Computed values

The N–P complex (Nᵢ–P_Si) in 4H-SiC (4H polytype, charge +1, spin 1/2, on the quasi-cubic site of Si, about C1 symmetry, nucleus: C with 1 N at 1.36 Å, 1 P at 1.73 Å and 1 Si at 1.82 Å, with the most spin) was studied in HSE06, where its principal ¹³C hyperfine value (smallest in size) equals 6.41 MHz, its principal ¹³C hyperfine value (middle in size) equals 8.22 MHz, its principal ¹³C hyperfine value (largest in size) equals 203 MHz and its core-polarization part of the isotropic ¹³C hyperfine coupling equals -76.1 MHz.